Q: What does r²SCAN+rVV10 give for TiAlSe3 in No. 36 (remark: the magnetic order is undecided)?
A: The maximum magnetic moment on an individual atom is 0.90 Bohr magnetons, the saturation magnetic polarisation Js is 0.06 T, the absolute spin polarisation at the Fermi level is 71 % and the energy by which FM order is favored over the best competing order is 0.0 meV per magnetic atom.

Q: What does r²SCAN+rVV10 give for TiMnTe2 in No. 60?
A: The maximum magnetic moment on an individual atom is 4.30 Bohr magnetons, the saturation magnetic polarisation Js is 0.00 T, the absolute spin polarisation at the Fermi level is 0.00 % and the energy by which FM order is favored over the best competing order is -99 meV per magnetic atom.

Task: estimate the r²SCAN+rVV10 result for TaAg2XeF11 in No. 15.
Answer: maximum magnetic moment on an individual atom 0.38 Bohr magnetons and saturation magnetic polarisation Js 0.00 T

Q: What does DFT-r2SCAN give for Fe3Mn3Ge2B in No. 189?
A: The maximum magnetic moment on an individual atom is 3.08 Bohr magnetons, the saturation magnetic polarisation Js is 1.72 T, the absolute spin polarisation at the Fermi level is 41 % and the energy by which FM order is favored over the best competing order is 25 meV per magnetic atom.

Task: estimate the DFT-r2SCAN result for Gd4O5 in No. 61.
Answer: maximum magnetic moment on an individual atom 6.90 Bohr magnetons, saturation magnetic polarisation Js 0.00 T and energy by which FM order is favored over the best competing order -24 meV per magnetic atom

Task: estimate the DFT-r2SCAN result for Ti2Co3YN4 in No. 12 (remark: the magnetic order is undecided).
Answer: maximum magnetic moment on an individual atom 2.13 Bohr magnetons, saturation magnetic polarisation Js 0.52 T, absolute spin polarisation at the Fermi level 37 % and energy by which FM order is favored over the best competing order 0.0 meV per magnetic atom

Task: estimate the r²SCAN+U result for GeVO4 in No. 65.
Answer: maximum magnetic moment on an individual atom 0.79 Bohr magnetons, saturation magnetic polarisation Js 0.00 T and energy by which FM order is favored over the best competing order -12 meV per magnetic atom

Task: estimate the r²SCAN+rVV10 result for IrRuTeO6 in No. 102.
Answer: maximum magnetic moment on an individual atom 0.75 Bohr magnetons, saturation magnetic polarisation Js 0.00 T, absolute spin polarisation at the Fermi level 0.00 % and energy by which FM order is favored over the best competing order -25 meV per magnetic atom